* tetragonal perovskite barium titanate, Ir incorporated on the Ti sublattice (Ir_Ti): DD-RSH-CAM (remark: the perfect host is probably unstable at 0 K; spin-orbit coupling matters here, and is left out; less sure for a partly filled d or f shell; a charge may not be stable) (0/+1) CTL above the VBM 2.09 eV, (0/+1) CTL below the CBM 2.23 eV, (-1/0) CTL above the VBM 2.10 eV, (-1/0) CTL below the CBM 2.22 eV
* rhombohedral lanthanum aluminate, B incorporated on the La sublattice (B_La): r2SCAN with HSE06 band edges + a polaron self-interaction correction (remark: r2SCAN misplaces the host's 4f levels; a lower state may be missing; the host's gap may be too narrow) (0/+1) CTL above the VBM 0.70 eV, (0/+1) CTL below the CBM 4.62 eV
* ordered Ga₀.₇₅Al₀.₂₅P [P4̄3m, No. 215], Hf incorporated on the Ga sublattice (Hf_Ga), alloy with ordered site occupancies: HSE06 (remark: spin-orbit coupling matters here, and is left out; less sure for a partly filled d or f shell; this method missed its lab check) (0/+1) CTL above the VBM 1.61 eV, (0/+1) CTL below the CBM 0.68 eV
* rutile germanium dioxide, Hg incorporated on the Ge sublattice (Hg_Ge), ground-state configuration in each charge state: r2SCAN (remark: not checked against measurements) (-1/0) CTL above the VBM 1.01 eV, ∂(ε(0/-1) − E_VBM)/∂P 30 meV/GPa, pressure coefficient of EC − ε(0/-1) 21 meV/GPa
* isolated K adatom on an unsupported GaSe monolayer: HSE06 (remark: such values missed their lab check) (-1/+1) CTL above the VBM 2.50 eV, (-1/+1) CTL below the CBM 0.35 eV, vacuum-referenced (+1/-1) charge transition level -3.82 eV
* ordered ZnSe₀.₂₅S₀.₇₅ [P4̄3m, No. 215], Pt at an interstitial site (Ptᵢ), alloy with ordered site occupancies: DD-RSH-CAM (remark: a lower state may be missing; spin-orbit coupling matters here, and is left out; less sure for a partly filled d or f shell; this method missed its lab check) (0/+2) CTL above the VBM 1.15 eV, (0/+2) CTL below the CBM 2.56 eV
* beta-gallium oxide, Re incorporated on the Ga sublattice (Re_Ga), 6-coordinate Ga site, mean Ga–O bond length 2.00 Å, spin-only moments 0 μB (charge +4) and 1 μB (charge +3), charge +4 in a higher-lying local minimum: r2SCAN (remark: one charge would lose its carrier to a band; this method missed its lab check) (+3/+4) CTL above the VBM -0.19 eV, (+3/+4) CTL below the CBM 3.21 eV
* monoclinic zirconia, complex of a missing O atom and Sc incorporated on the Zr sublattice (V_O–Sc_Zr), ground-state configuration in each charge state: DD-r2SCAN (remark: its two charges lie on unlike sites or axes; not checked against measurements) (-1/0) CTL above the VBM 4.97 eV, ∂(ε(0/-1) − E_VBM)/∂P 4 meV/GPa, pressure coefficient of EC − ε(0/-1) -3 meV/GPa
* YAl3N4 [Cm], Ce on Al's site, an ordered alloy, on the 2a site with 4 N neighbours at a mean 1.96 Å: DD-RSH-CAM (remark: less sure for a partly filled d or f shell; a charge may not be stable; not checked against measurements) (-3/0) CTL above the VBM 4.08 eV, (-3/0) CTL below the CBM 0.18 eV
* A-lanthanum oxide, complex of Ge incorporated on the La sublattice and Ge incorporated on the La sublattice (Ge_La–Ge_La), ground-state configuration in each charge state: HSE06 (remark: its two charges lie on unlike sites or axes; not checked against measurements) (-2/0) CTL above the VBM 3.61 eV, ∂(ε(0/-2) − E_VBM)/∂P 52 meV/GPa, pressure coefficient of EC − ε(0/-2) -47 meV/GPa
* 4H-silicon carbide, Ru at an interstitial site (Ruᵢ), spin state with total moment 1 μB for defect charge -1 and 0 μB for defect charge -2: HISS (remark: this method missed its lab check) (-2/-1) CTL above the VBM 2.88 eV, (-2/-1) CTL below the CBM 0.80 eV
* quartz (silica) [P3₂21, No. 154], complex of Al incorporated on the Si sublattice and Al incorporated on the Si sublattice (Al_Si–Al_Si), ground-state configuration in each charge state: r2SCAN (remark: not checked against measurements) (-1/0) CTL above the VBM 0.06 eV, ∂(ε(0/-1) − E_VBM)/∂P -26 meV/GPa, pressure coefficient of EC − ε(0/-1) 120 meV/GPa
* ordered Ga₀.₈₇₅Al₀.₁₂₅As [F4̄3m, No. 216], Ru incorporated on the Al sublattice (Ru_Al), alloy with ordered site occupancies: G₀W₀@r2SCAN + r2SCAN relaxation energies (remark: spin-orbit coupling matters here, and is left out; less sure for a partly filled d or f shell; not converged with the cell's size; not checked against measurements) (0/+1) CTL above the VBM 0.85 eV, (-1/0) CTL above the VBM 1.39 eV
* GaAl3P4 [P-43m], Ni on Al's site, an ordered alloy: r2SCAN with HSE06 band edges (remark: less sure for a partly filled d or f shell; a charge may not be stable; this method missed its lab check) (-2/-1) CTL above the VBM 2.11 eV, (-2/-1) CTL below the CBM 0.19 eV
* ordered Hf₀.₅Zr₀.₅O₂ [Pc, No. 7], S incorporated on the O sublattice (S_O), O site, 2 Hf + 2 Zr neighbours at a mean 2.19 Å, net moment 1 μB at charge +5 and 0 μB at charge +4, metastable form at charge +4: DD-r2SCAN (remark: it has rearranged away from the named sites; one charge is never the lowest (negative U); an unsure charge correction; a lower structure may be missing) (+4/+5) CTL above the VBM 1.38 eV, (+4/+5) CTL below the CBM 4.95 eV
* CaF₂ (calcium fluoride) [Fm3̄m, No. 225], fluorine divacancy (V_F–V_F), ground-state configuration in each charge state: DD-r2SCAN (remark: not checked against measurements) (0/+1) CTL above the VBM 9.79 eV, ∂(ε(+1/0) − E_VBM)/∂P 5 meV/GPa, pressure coefficient of EC − ε(+1/0) 66 meV/GPa
* ordered Ga₀.₅Al₀.₅Sb [P4̄m2, No. 115], Pt incorporated on the Al sublattice (Pt_Al), alloy with ordered site occupancies: r2SCAN+rVV10 with HSE06 band edges (remark: spin-orbit coupling matters here, and is left out; less sure for a partly filled d or f shell; a charge may not be stable) (-2/-1) CTL above the VBM 1.02 eV, (-2/-1) CTL below the CBM 0.08 eV
* NO_S substitutional complex in monolayer 1T-SnS₂ without substrate: rev-vdW-DF2 (remark: the same atoms are lower as another defect; such values missed their lab check) (0/+1) CTL above the VBM 0.13 eV, (0/+1) CTL below the CBM 1.35 eV, vacuum-referenced (+1/0) charge transition level -6.81 eV
* rutile tin dioxide, Co incorporated on the Sn sublattice (Co_Sn), ground-state configuration in each charge state: r2SCAN (remark: not checked against measurements) (-1/0) CTL above the VBM 1.10 eV, ∂(ε(0/-1) − E_VBM)/∂P 42 meV/GPa, pressure coefficient of EC − ε(0/-1) 12 meV/GPa
* diamond cubic silicon [Fd3̄m, No. 227], complex of substitutional Te and substitutional Sb (Te_Si–Sb_Si), ground-state configuration in each charge state: DD-r2SCAN (0/+1) CTL above the VBM 0.96 eV, ∂(ε(+1/0) − E_VBM)/∂P -11 meV/GPa, pressure coefficient of EC − ε(+1/0) -6 meV/GPa
* interstitial Y impurity in a-Si:H with hydrogen concentration of 10 at.%, ensemble mean over amorphous models, lowest-energy site in each: DD-PBE0 on r2SCAN geometries (remark: not checked against measurements; a learned potential made the glass; charge or spin leaves the guest in some cells; an electronic state is unsure) (0/+1) CTL above the VBM 0.95 eV
* single interstitial Ti atom in a-Al₂O₃, ensemble mean over amorphous models, lowest-energy site in each: DD-PBE0 on r2SCAN geometries (remark: not checked against measurements; a learned potential made the glass) (+3/+4) CTL above the VBM 2.60 eV, (+2/+3) CTL above the VBM 4.61 eV
* zinc-blende ZnS [F-43m], Al on Zn's site next to interstitial H, in its lowest form at each charge: HSE06 (remark: the pair may not be bound; not checked against measurements) (0/+2) CTL above the VBM 1.44 eV, ∂(ε(+2/0) − E_VBM)/∂P -56 meV/GPa, pressure coefficient of EC − ε(+2/0) 119 meV/GPa
* sinoite (disilicon dinitride oxide), complex of P incorporated on the Si sublattice and P incorporated on the Si sublattice (P_Si–P_Si), ground-state configuration in each charge state: r2SCAN (remark: not checked against measurements) (-2/0) CTL above the VBM 4.76 eV, ∂(ε(0/-2) − E_VBM)/∂P 44 meV/GPa, pressure coefficient of EC − ε(0/-2) 22 meV/GPa
* cubic cadmium telluride, Tc incorporated on the Cd sublattice (Tc_Cd), spin state with total moment 4 μB for defect charge +1 and 5 μB for defect charge 0: DD-r2SCAN (remark: the spin is unsure) (0/+1) CTL above the VBM 0.27 eV, (0/+1) CTL below the CBM 1.53 eV
* H_ad–Hf_Mo complex, free-standing 2H-phase MoSe₂ single layer: r2SCAN+rVV10 with spin–orbit coupling (remark: the same atoms are lower as another defect; such values missed their lab check) (-1/0) CTL above the VBM 0.49 eV, (-1/0) CTL below the CBM 0.97 eV, vacuum-referenced (0/-1) charge transition level -4.99 eV
* ferroelectric lithium niobate [R3c, No. 161], Ni incorporated on the Nb sublattice (Ni_Nb): r2SCAN with HSE06 band edges (remark: less sure for a partly filled d or f shell; the host's gap is unsure; this method missed its lab check) (+1/+2) CTL above the VBM 1.33 eV, (+1/+2) CTL below the CBM 3.70 eV, (-1/+1) CTL above the VBM 1.58 eV, (-1/+1) CTL below the CBM 3.45 eV
* hafnon (hafnium silicate), complex of H at an interstitial site and N incorporated on the O sublattice (Hᵢ–N_O), ground-state configuration in each charge state: r2SCAN (remark: not checked against measurements) (0/+2) CTL above the VBM 0.28 eV, ∂(ε(+2/0) − E_VBM)/∂P -4 meV/GPa, pressure coefficient of EC − ε(+2/0) 29 meV/GPa
* wurtzite gallium nitride [P6₃mc, No. 186], Ta at an interstitial site (Taᵢ), μ_tot(q = +2) = 1 μB, μ_tot(q = +1) = 0 μB, q = +2 in a metastable atomic configuration: HISS (remark: the same atoms are lower as another defect; this method missed its lab check) (+1/+2) CTL above the VBM 2.36 eV, (+1/+2) CTL below the CBM 1.70 eV
* Si substituting for S in free-standing monolayer 1T-ZrS₂: dielectric-dependent range-separated hybrid r2SCAN (remark: depends on the cell's size; a charge is only barely stable; such values missed their lab check) (0/+1) CTL above the VBM 1.98 eV, (0/+1) CTL below the CBM 0.88 eV, vacuum-referenced (+1/0) charge transition level -5.53 eV
* 3R-MoS2 [R3m], Li on Mo's site: DD-RSH-CAM (-1/0) CTL above the VBM 0.13 eV, (-1/0) CTL below the CBM 1.19 eV, (-2/-1) CTL above the VBM 0.75 eV, (-2/-1) CTL below the CBM 0.57 eV
* H_ad–Co_W complex, free-standing 2H-phase WSe₂ single layer: dielectric-dependent range-separated hybrid r2SCAN (remark: such values missed their lab check) (0/+1) CTL above the VBM 0.55 eV, (0/+1) CTL below the CBM 2.03 eV, vacuum-referenced (+1/0) charge transition level -5.22 eV, (-1/0) CTL above the VBM 1.59 eV, (-1/0) CTL below the CBM 0.99 eV, vacuum-referenced (0/-1) charge transition level -4.18 eV